{"formula": "beta-cristobalite SiO2", "sg": "I-42d", "case": "-0.5% isotropic strain within the (001) plane", "xc": "PBE", "ΔE vs. the undeformed cell [meV atom⁻¹]": 0.251, "average in-plane stress (σxx + σyy)/2 (tensile > 0) [GPa]": -0.221}
{"formula": "SrZnOsO4", "sg": "I4mm", "xc": "revPBE", "density of states N(E) averaged over approximately EF ± 0.2 eV [states/eV per atom]": 0.426}